Calculated properties

We ran HSE06 on the (100) surface of Nb$_8$In (No. 139) (thickness t = 4.9 Å) (remark: doubtful: it includes the strain energy of another functional's geometry) and found that its surface energy is 2.69 J/m2.
When the (100) surface of NpPd$_2$Si$_2$ (No. 139) (thickness t = 4.0 Å) is calculated with HSE06 (remark: not the ground state; doubtful: it includes the strain energy of another functional's geometry), the surface energy is 1.50 J/m2.